Computed values

transition-state theory on RPBE with PBEsol's prefactor gives a single Y adatom on Rh(110) (remark: the same calculation in r2SCAN+rVV10 missed its lab check on barriers) a single-path hopping rate in the most favourable direction at 25 °C of 3.6e+10 s⁻¹.

rev-vdW-DF2 predicts that the band of the antisymmetric deformation of CH3 bonded to Ga (4 modes per cell) at the reacting site after the step O-SiMe3* + GaMe3 → O-GaMe2* + SiMe4 (earlier: SiMe3(NMe2) binds at O-H and loses NMe2 as HNMe2) on α-cristobalite SiO2(101) with 4.9 single silanols per nm² (1.6 nm² cell) (remark: such values missed their lab check in r2SCAN+rVV10; the product may have lower forms) has an intensity-weighted centroid of the harmonic frequencies of 1406 1/cm.

HSE06 on r2SCAN geometries predicts that an H atom (neighbours Zn at 1.65 Å (which has 3 O), Ga at 1.73 Å (3 O); nearest O at 2.48 and 2.84 Å) at an O vacancy holding one H (charge 0; as H on metal; the missing O was bonded to 2 Ga and 1 Zn; nearest metals Ga at 1.7 Å, Ga at 1.8 Å, Zn at 2.0 Å, Zn at 3.8 Å and In at 3.8 Å) in amorphous InGaZnO4 (remark: a learned potential made the glass; it may ionize in a larger cell; this form is never the stable one in HSE06) has a site-projected s spin magnetisation (PAW sphere) of 0.059 electrons.

PBE0-D3(BJ)//ωB97X-D3(BJ) gives the reactant adduct in the vapor-phase ligand-exchange step GaH(CH₃)₂ + BH₃ → GaH₂(CH₃) + BH₂CH₃ (total electron spin 0) (remark: not checked against measurements) a relative enthalpy ΔH at 298 K (isolated reactants taken as zero) of -163.1 kJ/mol.

HSE06 predicts that substitutional Mg neighboring substitutional Be (Mg_C–Be_C) in cubic diamond (carbon) (charge -1, spin 1/2, about Cs symmetry, nucleus: Mg with 1 Be at 1.91 Å and 8 C at 1.94 to 2.57 Å, part of the defect, 2.01 Å from the atom with the most spin) has a C_Q(²⁵Mg) of 17.9 MHz, a nuclear quadrupole coupling asymmetry η of 0.17, a spin density integrated over the atom's Voronoi cell of 0.049 electrons, a l = 0 projected spin population in the atom's PAW sphere of -0.004 electrons, an atomic p spin population ρ_p (PAW sphere) of 0.018 electrons and an integrated d spin density inside the atomic PAW sphere of 0.018 electrons.

RPBE//r2SCAN+rVV10 predicts that the reaction Ga* + F* + HI(g) → GaI* + HF(g) at a top Ga atom (originally bonded to 3 N and 3 F) on (0001) surface of GaN with an F : top-Ga ratio of 3 : 4 (cell area 1.40 nm²) (remark: not checked against measurements; the polar slab has an unscreened field) has a reaction energy of the ligand uptake step of -0.63 eV.

r2SCAN + transition-state theory predicts that V_O defect in amorphous In-Ga-Zn oxide, In/Ga/Zn = 3/1/2 (sample #4, 168 atoms) (remark: a learned potential made the glass; not checked against measurements; corrected for the glass's own relaxation) has a log10 of the diffusion prefactor in cm²/s (charge +2, 100 to 400 °C) of -0.5.

TASK gives C dangling bond back-bonded to three C atoms near the SiO₂/diamond(111) interface (0.9 Å into the diamond from interface 2) (remark: one site in one model; the same calculation in HSE06 failed its lab check on Si and SiC) a transition level above valence band of diamond (0/-1) of 2.40 eV.

r2SCAN with half a core hole gives an O atom (of a hydroxyl; neighbours Ga at 2.03 Å (which has 5 O), In at 2.22 Å (6 O), In at 2.23 Å (5 O); H at 0.963 Å; 0.96 Å from the defect) at interstitial H (charge +1; as a hydroxyl; nearest metals Zn at 2.4 Å, Ga at 2.5 Å, Ga at 2.5 Å, In at 2.7 Å and In at 2.8 Å) in amorphous 1:4:1 indium-gallium-zinc oxide (1 eV broadening, energies calibrated against the measured ZnO peak) (remark: not checked against measurements; a learned potential made the glass) a σ_peak (O K-edge absorption, 1st of 3 peaks) of 1.14 Mb, a σ_abs at O K-edge peak 2 of 3 of 1.03 Mb and a σ_abs at the 3rd of 3 O K-edge peaks of 0.77 Mb.

r2SCAN+rVV10 predicts that a surface Zr atom (bonded to 6 O and H; 1.3 Å below the adsorbate-free surface's top heavy atom) beside intact adsorbed SiH2Cl2 on hydroxylated monoclinic ZrO2(-111), with 4.5 bridging OH per nm² (coverage 0.75 per nm²) (remark: at best metastable, as a reacted form is lower; a bond of the surface opens) has a smallest bonded Zr–O distance of 2.03 Å, a Zr-O bond length (max) of 2.31 Å and an internuclear distance of the zirconium-hydrogen bond of 2.18 Å.

optB88-vdW//rev-vdW-DF2 gives the reaction AlCpI2* → AlI2* + (Cp)* on Al-terminated NiAl(100) (remark: the same calculation in rev-vdW-DF2 missed its lab check; an adsorbate's ring lies on the surface, and has nearly left its metal) a barrier height from the adsorbed reactant to the transition state of 0.13 eV.

r2SCAN+rVV10 predicts that ferroelectric Pca21-phase Hf₀.₅Zr₀.₅O₂ with uncompensated V_O (3.12% of O sites) ((111) thin film, in-plane biaxial strain 0%, one Hf₁₆Zr₁₆O₆₂ quasirandom supercell, homogeneous ferroelectric switching along the polar/spacer layer-exchange path) has a V‡ per cation site of 33.42 Å^3 and a calculated bandgap (at the transition state) of 1.36 eV.

LAK on r2SCAN geometries predicts that an O atom (bonded to 1 In and 2 Ga; 3.31 Å from the defect) at interstitial H (charge -1; as a hydroxyl; nearest metals Zn at 2.7 Å, Ga at 2.7 Å, Ga at 2.9 Å, In at 2.9 Å and Ga at 3.2 Å) in amorphous In-Ga-Zn oxide (In:Ga:Zn = 1:3:2) (remark: such values missed their lab check; a learned potential made the glass; metals trap two of the electrons, and in HSE06 such forms are almost never as stable as charge +1) has an electric quadrupole coupling constant C_Q of the O-17 nucleus of 4.77 MHz.

rev-vdW-DF2 gives the reaction Al(CH3)3* → Al(CH3)2* + CH3* on Al-terminated γ-TiAl(110) precovered with 3.7 CH3CH(CH3)O per nm² (1.37 nm² cell) (remark: this method missed its lab check on clean surfaces' barriers; an adsorbed state may be short-lived; it may split as it lands; the layer rearranges into a higher form than its reference, and a lower one may exist; the search may have missed a lower arrangement of the layer; the barrier may be far too high, as the top wasn't joined to the reactant; no saddle, as the path falls straight to the products) a ΔE_max of the proposed path vs. adsorbed reactant of 0.53 eV.

PBEsol gives randomly distributed substitutional Pt on Ti sites in titanium disilicide (Fddd) (9% of Ti sites, equivalent to 2.9 per 100 total lattice sites) a Fermi-level DOS per atom of 0.34 states/(eV atom).

r2SCAN+rVV10 on rescaled PBEsol geometries predicts that adsorbed atomic H on the (111) surface of Ir (Fm-3m) (unreconstructed, with the B step (close-packed, with a triangular microfacet), on the vicinal (332) surface with terraces 12.5 Å wide, one H per 8.1 Å of step) (remark: this method missed its lab check) has a terrace-to-step segregation energy (lowest-energy site on each, positive for enrichment at steps) of 0.08 eV, a change in step line energy upon H segregation from the terrace to the step edge of -9 meV/Å, a log10 enrichment factor of the preferred step site over the preferred terrace site from dilute-limit Boltzmann statistics at 25 °C of 1.3, a log10 enrichment factor of the preferred step site over the preferred terrace site from dilute-limit Boltzmann statistics at 200 °C of 0.8 and a log10 enrichment factor of the preferred step site over the preferred terrace site from dilute-limit Boltzmann statistics at 400 °C of 0.6.

DD-r2SCAN gives C on B's site in BN (F-43m) (net spin 1 μB at charge 0 and 0 μB at charge -1) (remark: one charge is never the lowest (negative U)) a generalised configuration coordinate offset ΔQ between the 0 and -1 charge states of 2.26 amu^½ Å and a largest atomic displacement between the 0 and -1 charge states of 0.51 Å.

r2SCAN+rVV10 gives the reaction C(CH3)3* → H* + CH2C(CH3)2(g) (β-hydride elimination; the group's β H atom goes to the Al atom that bore the alkyl) at two bonded surface atoms (Al-C(CH3)3 and bare As) on otherwise unpassivated AlAs(110) surface (surface supercell of 1.36 nm²) a d(H-Al) of the new bond, product of 1.58 Å.

DD-PBE0 on HSE06 geometries gives interstitial Be in diamond cubic Si (Fd-3m) (charge +1, spin 1/2, about D3d symmetry, nucleus: Si with 4 Si at 2.35 to 2.36 Å, 3.56 Å from the atom with the most spin, mean of 2 alike) (remark: the isotropic part lacks core polarization) a ²⁹Si a_iso of -48.4 MHz and a ²⁹Si anisotropic hyperfine parameter b (with A∥ = a + 2b) of 0.11 MHz.

r2SCAN+rVV10 with HSE06 band edges predicts that a Mo interstitial (Moᵢ) in antimonselite (antimony selenide) (best-case growth conditions for incorporation, μ_Mo = -1.3 eV with the elemental standard state as zero) (remark: a lower state may be missing; not checked against measurements) has a formation energy E_f of the defect with charge +5 for a Fermi level at the top of the valence band of -0.65 eV, a formation energy E_f of the defect with charge +4 for a Fermi level at the top of the valence band of -0.35 eV, a formation energy E_f of the defect with charge +3 for a Fermi level at the top of the valence band of -0.02 eV, a formation energy E_f of the defect with charge +2 for a Fermi level at the top of the valence band of 1.11 eV, a formation energy E_f of the defect with charge +1 for a Fermi level at the top of the valence band of 2.26 eV and a formation energy E_f of the defect with charge 0 for a Fermi level at the top of the valence band of 3.08 eV.

r2SCAN molecular dynamics gives a recoil event initiated on the aluminum sublattice of aluminum nitride (P6₃mc) (WZ, 4 bonds to N, 192-atom cell, 0 K, knock-on ≈3° off [0001], 3° from head-on with a bonded atom, impact parameter b = 0.1 Å to N 1.9 Å ahead, E_PKA = 106 eV, single run) a displacement of the primary knock-on atom from its lattice site at 35.84 fs of 2.24 Å, a displacement of the primary knock-on atom from its lattice site at 53.49 fs of 2.40 Å, a displacement of the primary knock-on atom from its lattice site at 81.05 fs of 2.62 Å, a displacement of the primary knock-on atom from its lattice site at 120.6 fs of 3.40 Å, a displacement of the primary knock-on atom from its lattice site at 181.21 fs of 4.09 Å and a displacement of the primary knock-on atom from its lattice site at 270.32 fs of 3.41 Å.

harmonic transition-state theory on RPBE//rev-vdW-DF2 predicts that the reaction CHOH* → COH* + H* on Al/Cu-terminated η2-CuAl(001) (axes b < c < a) has a base-10 logarithm of the forward reaction rate constant in s⁻¹ at 200 °C of -0.7, a base-10 logarithm of the forward reaction rate constant in s⁻¹ at 300 °C of 1.8, a base-10 logarithm of the forward reaction rate constant in s⁻¹ at 400 °C of 3.6 and a log10 of the reverse rate constant in s⁻¹ at 300 °C, per site at unit coverages of 9.9.

r2SCAN-D4/SMD//B3LYP-D4 with 12 explicit outer waters gives the aqueous complexation reaction [Ti(H₂O)₆]³⁺ + C₅H₇O₂⁻ = [Ti(C₅H₇O₂)(H₂O)₄]²⁺ + 2 H₂O (ligand, in any protonation state: acetylacetonate) (remark: the same calculation in ωB97M-V/SMD missed its lab check; the method's mean absolute error on like measurements is 2.9 log units) a log₁₀ K_bind (25 °C) of 17.0.

harmonic transition-state theory on r2SCAN+rVV10//rev-vdW-DF2 predicts that Mo((CH₃)₃CN)2Cl₂* -> Mo((CH₃)₃CN)2Cl* + Cl* on Mo(110) with 14.3×10¹⁴ Zn cm⁻² preadsorbed (A = 1.75 nm²) (remark: the same calculation in rev-vdW-DF2 missed its lab check on clean surfaces' barriers; an adsorbed state may be short-lived; may be too fast, as any rise to the separated fragments isn't counted) has a base-10 logarithm of the forward reaction rate constant in s⁻¹ at 200 °C of 12.2, a base-10 logarithm of the forward reaction rate constant in s⁻¹ at 300 °C of 12.3 and a base-10 logarithm of the forward reaction rate constant in s⁻¹ at 400 °C of 12.3.